DFT results

| compound | system | method | remark | energy cost of removal at the easiest site found, with any ligands abstracted from the surface [eV] |
|---|---|---|---|---|
| (11-20) face of 4H-SiC, initially bare, after uptake of 22.4 H per square nanometre | removal of one surface atom as SiH4(g), 1.07 nm² cell | RPBE//r²SCAN+rVV10 | not checked against measurements; a rebuilt layer, which a real surface needn't reach; an upper bound | 3.25 |
| F-adsorbed Si(100) (θ = 13.5 F/nm², clean starting surface: p(2×2), buckled dimers) | removal of one surface atom as SiF4(g), 1.18 nm² cell | HSE06//r²SCAN+rVV10 | not checked against measurements; a rebuilt layer, which a real surface needn't reach; an upper bound | 1.23 |
| initially bare Si0.5Ge0.5(100), with buckled dimers (p(2×2)), after adsorbing 1.6 H per nm² | removal of one surface atom as SiH(g), 1.23 nm² cell | r²SCAN+rVV10 | not checked against measurements; an upper bound; one random arrangement of the alloy | 6.40 |
| Ge(100)-(2×1) passivated with one Cl per dimer atom (two per dimer) | removal of one surface atom as GeCl(g), 1.28 nm² cell | HSE06//r²SCAN+rVV10 | not checked against measurements; an upper bound | 4.51 |
| initially bare Ir(100), after adsorbing 13.6 S per nm² | removal of one surface atom as Ir(g), 1.18 nm² cell | r²SCAN+rVV10 | not checked against measurements; a rebuilt layer, which a real surface needn't reach; an upper bound | 7.76 |
| diamond(111), with one H on each top C atom, after replacing 18.3 H per nm² by Cl | removal of one surface atom as CCl(g), 0.88 nm² cell | rev-vdW-DF2//r²SCAN+rVV10 | not checked against measurements; a rebuilt layer, which a real surface needn't reach; an upper bound | 10.63 |